Calculations on TiZrPbSrO6 (No. 25) (uniaxially strained by -1.5% along [001]) with SCAN yield a hole effective mass (harmonic mean over directions) of 0.586 mₑ.